Compound  Symmetry  System  Functional  Remark  Calculated band gap [eV]
tetragonal RhCo2Pt(100) surface  I-4m2, #119  3.7 Å film  HISS  -  0.0
orthorhombic MgCdSTe  Pmc21, #26  -  r2SCAN meta-GGA  -  1.8
orthorhombic Y2HfO5(001) surface  Cmcm, #63  16.1 Å film  HSE06@PBE  -  4.5
orthorhombic HgZn2O3  Fdd2, #43  -  HSE06 hybrid DFT  -  0.9
orthorhombic Ir2Ni(001) surface  Immm, #71  11.7 Å film  HSE06 hybrid DFT  -  0.0
hexagonal BaCuSb  P63/mmc, #194  -  N12-SX  doubtful: so small a gap may close between the k-points  0.1
triclinic Co2Ni5RuGe2Si6  P1, #1  -  HISS  -  0.0
trigonal MnPd2O6  P-31m, #162  -  HSE06 hybrid DFT  -  2.6
tetragonal EuPdGe3(100) surface  I4mm, #107  8.9 Å film  HISS  -  0.0
Sr2CuGe2  -  thin film exposing the (010) face, about 9 Å thick (on the ordered crystal's own axes), with Na for the outermost Sr  GGA-PBEsol  -  0.0
orthorhombic WReS4  Pmmn, #59  -  HSEsol  -  0.0
NbNi4P2  P42/mnm  (001) surface, 3.5 Å film  r2SCAN meta-GGA  -  0.0
hexagonal Cu6InSn(11-20) surface  P-6m2, #187  8.1 Å film  HSE06 hybrid DFT  -  0.0
orthorhombic GaAl2As3  Cmc21, #36  -  HSE06 hybrid DFT  -  2.0
trigonal FeCoNi2(11-20) surface  P-3m1, #164  6.2 Å film  PBEsol+DMFT  -  0.0
rhombohedral Ca2Mg4Zn(0001) surface  R-3m, #166  22.2 Å film  HSE06 hybrid DFT  -  0.0